## CdTe, substitutional Ge impurity at the Cd site, μ_tot(q = +2) = 0 μB, μ_tot(q = +1) = 1 μB
hybrid DFT (HSE06) results
remark: from an extrapolated curve; such barriers missed their lab check, and real ones can be far lower
classical electron-capture energy barrier from the crossing of the configuration-coordinate curves, initial charge +2: 0.26 eV

## beta-Ga2O3 (space group C2/m), Hf on Ga's site next to a vacancy of O, on the Ga site with 6 O neighbours at a mean 2.00 Å and the O site with 3 Ga neighbours at a mean 1.87 Å, net spin 1 μB at charge +2 and 0 μB at charge +1, in a metastable form at charge +2
HISS results
remark: one charge is never the lowest (negative U); the pair isn't bound at some charges; the host also self-traps holes; such barriers missed their lab check, and real ones can be far lower
classical h⁺ capture barrier (CCD curve crossing, q_initial = +1): 0.12 eV
Marcus barrier for hole capture in charge state +1: 0.07 eV

## 4H-SiC, defect pair of a substitutional Be impurity at the Si site and a substitutional Cl impurity at the C site, on a hexagonal C lattice site and a quasi-cubic Si lattice site, total spin moment 1 μB in the 0 charge state and 0 μB in the -1 charge state
HISS results
remark: depends on the cell's size; such barriers missed their lab check, and real ones can be far lower
classical electron-capture energy barrier from the crossing of the configuration-coordinate curves, initial charge 0: 0.00 eV
Marcus barrier for conduction-band electron capture by the 0 charge state: 0.01 eV

## α-quartz SiO2 (space group P3221), Zr on Si's site next to interstitial Li, net spin 0 μB at charge +1 and 1 μB at charge 0
HISS results
remark: from an extrapolated curve; such barriers missed their lab check, and real ones can be far lower
classical electron-capture energy barrier from the crossing of the configuration-coordinate curves, initial charge +1: 0.14 eV

## ordered Hf0.5Zr0.5O2 (space group Pc), substitutional Ta impurity at the Hf site, μ_tot(q = 0) = 1 μB, μ_tot(q = -1) = 2 μB
HISS results
remark: such barriers missed their lab check, and real ones can be far lower
classical electron-capture energy barrier from the crossing of the configuration-coordinate curves, initial charge 0: 0.01 eV
Marcus barrier for conduction-band electron capture by the 0 charge state: 0.01 eV

## rutile SnO2 (space group P42/mnm), Bi on Sn's site, net spin 1 μB at charge 0 and 0 μB at charge -1
DFT (r2SCAN) results
remark: such barriers missed their lab check, and real ones can be far lower
classical electron-capture energy barrier from the crossing of the configuration-coordinate curves, initial charge 0: 0.13 eV
Marcus barrier for conduction-band electron capture by the 0 charge state: 0.13 eV
classical h⁺ capture barrier (CCD curve crossing, q_initial = -1): 0.42 eV
Marcus barrier for hole capture in charge state -1: 0.49 eV

## MgO (space group Fm-3m), Ag on Mg's site, net spin 1 μB at charge +2 and 2 μB at charge +1
DD-r2SCAN results
remark: the carrier changes its orbital on the way; from an extrapolated curve; such barriers missed their lab check, and real ones can be far lower
classical h⁺ capture barrier (CCD curve crossing, q_initial = +1): 0.01 eV

## cubic Y2O3 (space group Ia-3), substitutional Fe impurity at the Y site, 6-fold O-coordinated Y site, mean distance 2.28 Å, total magnetic moment 4 μB for q = -1 and 3 μB for q = -2, metastable configuration for q = -1
hybrid DFT (HSE06) results
remark: a real capture probably passes through an excited state; such barriers missed their lab check, and real ones can be far lower
classical electron-capture energy barrier from the crossing of the configuration-coordinate curves, initial charge -1: 0.13 eV
Marcus barrier for conduction-band electron capture by the -1 charge state: 0.12 eV

## ZnO, substitutional C impurity at the O site, μ_tot(q = +4) = 0 μB, μ_tot(q = +3) = 1 μB
DD-r2SCAN results
remark: the same atoms are lower as another defect; one charge is never the lowest (negative U); an unsure charge correction; from an extrapolated curve; such barriers missed their lab check, and real ones can be far lower
classical electron-capture energy barrier from the crossing of the configuration-coordinate curves, initial charge +4: 0.07 eV
Marcus barrier for conduction-band electron capture by the +4 charge state: 0.03 eV
Marcus barrier for hole capture in charge state +3: 0.09 eV

## beta-Si3N4 (space group P6_3/m), defect pair of a substitutional C impurity at the N site and H in an interstitial position, 3-fold Si-coordinated N site, mean distance 1.73 Å, total magnetic moment 0 μB for q = +2 and 1 μB for q = +1, metastable configuration for q = +1
hybrid DFT (HSE06) results
remark: a lower electronic state was found; one charge is never the lowest (negative U); the pair isn't bound at some charges; one vibration describes it poorly; such barriers missed their lab check, and real ones can be far lower
classical electron-capture energy barrier from the crossing of the configuration-coordinate curves, initial charge +2: 2.31 eV
classical h⁺ capture barrier (CCD curve crossing, q_initial = +1): 0.41 eV

## GaN, defect pair of a substitutional Ge impurity at the Ga site and a missing N atom, total magnetic moment 0 μB for q = +2 and 1 μB for q = +1, metastable configuration at q = +1
DD-r2SCAN results
remark: the pair isn't bound at some charges; from an extrapolated curve; such barriers missed their lab check, and real ones can be far lower
classical electron-capture energy barrier from the crossing of the configuration-coordinate curves, initial charge +2: 0.06 eV

## monoclinic HfO2 (space group P21/c), C on O's site next to La on Hf's site, on the O site with 4 Hf neighbours at a mean 2.20 Å, net spin 0 μB at charge -1 and 1 μB at charge -2, in a metastable form at charge -1
DFT (r2SCAN) results
remark: a lower electronic state was found; the host also self-traps holes; such barriers missed their lab check, and real ones can be far lower
classical h⁺ capture barrier (CCD curve crossing, q_initial = -2): 0.48 eV
Marcus barrier for hole capture in charge state -2: 0.40 eV

## monoclinic ZrO2, substitutional As impurity at the O site, 3-fold Zr-coordinated O site, mean distance 2.09 Å, total magnetic moment 1 μB for q = +6 and 0 μB for q = +5, metastable configuration for q = +6
hybrid DFT (HSE06) results
remark: it has rearranged away from the named sites; one charge is never the lowest (negative U); an unsure charge correction; the host also self-traps holes; such barriers missed their lab check, and real ones can be far lower
classical h⁺ capture barrier (CCD curve crossing, q_initial = +5): 0.29 eV

## bixbyite In2O3 (space group Ia-3), Ir on In's site, on the In site with 6 O neighbours at a mean 2.18 Å, net spin 2 μB at charge +2 and 1 μB at charge +1
DFT (r2SCAN) results
remark: from an extrapolated curve; such barriers missed their lab check, and real ones can be far lower
classical electron-capture energy barrier from the crossing of the configuration-coordinate curves, initial charge +2: 0.04 eV

## InGaZnO4 (space group P2/m), defect pair of the O self-interstitial and the O self-interstitial, no cation disorder, net spin moment 0 μB in charge state 0 and 1 μB in charge state -1, charge state 0 being a metastable configuration
hybrid DFT (HSE06) results
remark: a lower electronic state was found; it has rearranged away from the named sites; one charge is never the lowest (negative U); the pair isn't bound at some charges; one vibration describes it poorly; from an extrapolated curve; such barriers missed their lab check, and real ones can be far lower
classical electron-capture energy barrier from the crossing of the configuration-coordinate curves, initial charge 0: 1.04 eV
Marcus barrier for conduction-band electron capture by the 0 charge state: 0.53 eV
Marcus barrier for hole capture in charge state -1: 0.10 eV

## rutile (TiO2), substitutional Os impurity at the Ti site, μ_tot(q = +3) = 1 μB, μ_tot(q = +2) = 2 μB
hybrid DFT (HSE06) results
remark: depends on the cell's size; from an extrapolated curve; such barriers missed their lab check, and real ones can be far lower
classical electron-capture energy barrier from the crossing of the configuration-coordinate curves, initial charge +3: 0.96 eV

## Si, defect pair of substitutional In and Fe in an interstitial position, μ_tot(q = +1) = 4 μB, μ_tot(q = 0) = 3 μB
hybrid DFT (HSE06) results
remark: from an extrapolated curve; such barriers missed their lab check, and real ones can be far lower
classical h⁺ capture barrier (CCD curve crossing, q_initial = 0): 0.03 eV

## corundum (Al2O3), defect pair of a missing O atom and a missing O atom, μ_tot(q = -1) = 1 μB, μ_tot(q = -2) = 0 μB
DD-r2SCAN results
remark: such barriers missed their lab check, and real ones can be far lower
classical electron-capture energy barrier from the crossing of the configuration-coordinate curves, initial charge -1: 0.01 eV
Marcus barrier for conduction-band electron capture by the -1 charge state: 0.01 eV

## hafnon (HfSiO4), substitutional Fe impurity at the Hf site, total magnetic moment 7 μB for q = +1 and 6 μB for q = 0, metastable configuration at q = 0
hybrid DFT (HSE06) results
remark: the carrier changes its orbital on the way; from an extrapolated curve; such barriers missed their lab check, and real ones can be far lower
classical h⁺ capture barrier (CCD curve crossing, q_initial = 0): 0.15 eV
Marcus barrier for hole capture in charge state 0: 0.14 eV

## zinc-blende GaAs (space group F-43m), O on As's site, net spin 0 μB at charge +1 and 1 μB at charge 0
HISS results
remark: one charge is never the lowest (negative U); such barriers missed their lab check, and real ones can be far lower
classical electron-capture energy barrier from the crossing of the configuration-coordinate curves, initial charge +1: 0.05 eV
Marcus barrier for conduction-band electron capture by the +1 charge state: 0.00 eV
classical h⁺ capture barrier (CCD curve crossing, q_initial = 0): 0.38 eV
Marcus barrier for hole capture in charge state 0: 0.38 eV